DFT results

## Pb2ThO4 (I4/mmm)
r2SCAN+rVV10 results
density: 9.60 g/cm³
energy above competing phases: 35 meV/atom
cohesive energy: 5.93 eV/atom

## Sr3GaN3 (P63/m)
hybrid DFT (HSE06) results
formation energy: -0.61 eV/atom

## CaNiSi2 (Cmcm)
DFT (r2SCAN) results
magnetic moment: 0.00 μB/atom

## h-magnesium oxide (P63/mmc)
a calculation of effective masses (r2SCAN on HSE06's structure, without spin-orbit coupling) results
hole mass in the lightest direction: 0.53 mₑ
hole mass in the heaviest direction: 2.19 mₑ
holes' distance to the next band at their edge: 0.84 eV
electrons' least distance to the next band, among the states near their edge: 5.00 eV
holes' least distance to the next band, among the states near their edge: 0.68 eV

## GeBrF5 (C2/c)
r2SCAN+rVV10 results
theoretical band gap: 2.04 eV

## Pt4B3 (P-3m1)
DFT (r2SCAN) results
formation energy: -0.08 eV/atom

## InTe (R3m)
DFT (r2SCAN) results
density-of-states mass of the holes: 0.532 mₑ
holes' distance to the next band at their edge: 0.98 eV
mean mass of the heavier carrier: 0.31 mₑ

## Tl2HgZnS4 (P3m1)
r2SCAN+rVV10 results
magnetic moment: 0.00 μB/atom

## BaMg2Se3 (Cmc21)
DFT (r2SCAN) results
formation energy: -1.71 eV/atom

## BeGe2F6 (C2)
r2SCAN, of the electrons alone results
birefringence: 0.099
refractive index: 1.588

## PdVS2 (P63/mmc)
DFT (r2SCAN) results
density: 5.78 g/cm³
energy above competing phases: 92 meV/atom
cohesive energy: 4.50 eV/atom
states at Fermi level: 0.51 per eV per atom

## Lu2O2IBr (Pmm2)
r2SCAN, averaged at 300 K results
mean hole mass: 0.95 mₑ